Computed values

the Sc2Mn3Ir(31-1) surface (C2/m, No. 12) was studied in r²SCAN, where its WF equals 3.9 eV.